formula & symmetry & system & method & remark & σ$_{uniaxial}$ (tensile > 0) [GPa] \\
\hline
TiRuIrAl & P4mm & +3% uniaxial strain along [001] & GGA-PBE & - & 9.459 \\
Hf$_3$ZrO$_8$ & Pmm2 & uniaxially strained by +3% along [010], zero transverse strain & GGA-PBE & - & 9.713 \\
α-trigermanium tetranitride & - & uniaxially strained by +2% along [0001] & GGA-PBE & - & 5.129 \\
Ag$_2$Cu$_2$Al & R3m & uniaxially strained by +2.4% along [0001] & GGA-PBEsol & doubtful & 3.480 \\
sulvanite-type Cu3TaSe4 & P-43m & -0.5% uniaxial strain along [111] & GGA-PBE & doubtful & -0.178 \\
Sr$_2$TiFeO$_6$ & Fm$\bar{3}$m & uniaxially strained by +1.5% along [110] & r²SCAN & - & -0.877 \\
GeSiO$_4$ & I$\bar{4}$ & uniaxially strained by +2% along [001], zero transverse strain & rigid-ion Morse (force field) & doubtful & 3.022 \\
Ti$_3$V$_2$N$_5$ & R$\bar{3}$m & uniaxially strained by +2% along [0001] & GGA-PBEsol & - & 8.217 \\
Fe$_4$Co$_3$Ni & Cmmm & uniaxially strained by +1.5% along [010], zero transverse strain & SevenNet-0 (machine-learned potential) & doubtful: it relaxed to a cell whose proportions differ from the given one's by over 8% & 1.859 \\
LiLaBi$_2$ & P4/nmm & uniaxially strained by -1.5% along [110] & r²SCAN & - & -1.594 \\
stannite-type Cu$_2$HgSiTe$_4$ & - & uniaxially strained by -0.75% along [110] & GGA-PBE & doubtful & -0.375 \\
CuGaBr$_4$ & C2/m & uniaxially strained by +0.5% along [010] & PBE+D3(BJ) & doubtful & 0.143 \\
antimony sulphoiodide & P2$_1$/m & uniaxially strained by -1.5% along [100], zero transverse strain & rev-vdW-DF2 & - & -0.550 \\
thortveitite-type zinc pyrovanadate & - & uniaxially strained by -3.6% along [100] & r²SCAN & - & -3.096 \\
VNb$_2$TaO$_8$ & P2/m & uniaxially strained by -1% along [100] & GGA-PBE & - & -1.128 \\
GeSi2N4 & P21/m & +1.6% uniaxial strain along [010], other dimensions held & GGA-PBEsol & - & 7.497 \\
W$_2$SeTe$_3$ & P3m1 & uniaxially strained by -4.5% along [1$\bar{1}$00] & rev-vdW-DF2 & - & -7.199 \\
Ag$_3$Cu$_9$Sn$_4$ & Pm & uniaxially strained by +1.5% along [001] & RPBE & - & 1.006 \\
Ge$_3$Si$_3$N$_8$ & Pm & uniaxially strained by +3% along [100] & GGA-PBE & - & 7.412 \\
potassium aurate(III) & Cmcm & uniaxially strained by +2% along [001] & GGA-PBE & - & 3.158 \\
stannite Cu2MnSnS4 & I-42m & +1.5% uniaxial strain along [100], other dimensions held & GGA-PBE & doubtful & 1.375 \\
BaLaGaO4 & I4mm & +3% uniaxial strain along [001], other dimensions held & GGA-PBE & doubtful & 0.438 \\
MnNi & Amm2 & +3% uniaxial strain along [010] & GGA-PBEsol & doubtful & 3.973 \\
stannite Cu$_2$CdSiTe$_4$ & - & uniaxially strained by +0.8% along [110] & GGA-PBEsol & doubtful & 0.463 \\